CeMnO5As [C2/c, no. 15]; hybrid DFT (HSE06); calculated E_g (direct) 2.41 eV